The (31-1) surface of Hf2Nb2C3 [C2/m] was studied in RPBE (remark: on (31−1), with the saddle 1.29 eV below the gas), where its dissociative adsorption barrier of gas-phase CO (RPBE) equals 0.00 eV.
the (001) tetragonal Li$_3$Ag$_2$ surface [P4/mmm, tetragonal] was studied in RPBE (remark: on the first side of (001), with the saddle 0.20 eV below the gas), where its dissociative adsorption barrier of gas-phase CO (RPBE) equals 0.00 eV.